## Ag5In (P4/mmm)
DFT-r2SCAN results
D(E) averaged from about 0.2 eV below to about 0.2 eV above E_F: 0.279 states/eV per atom
polarization-averaged intraband plasma energy: 8.158 eV
basal-plane Drude plasma energy ħω_p: 8.206 eV
Drude plasma energy ħω_p along the c axis: 8.061 eV
directionally averaged resistivity–mean free path product: 9.960 10⁻¹⁶ Ω m²
(ρλ)_ab: 9.700 10⁻¹⁶ Ω m²

## Ga2SbTe4 (I4/m, no. 87)
SCAN results
D(E) averaged from about 0.2 eV below to about 0.2 eV above E_F: 0.710 states/eV per atom

## FeCu4S4 (I-42m, no. 121), at 4.5 GPa
DFT-PBEsol results
D(E) averaged from about 0.2 eV below to about 0.2 eV above E_F: 0.348 states/eV per atom
DOS spin polarization near E_F: 75.01 %
largest on-site spin moment: 2.833 μ_B

## delta1-MoN
r²SCAN+SOC results
D(E) averaged from about 0.2 eV below to about 0.2 eV above E_F: 0.538 states/eV per atom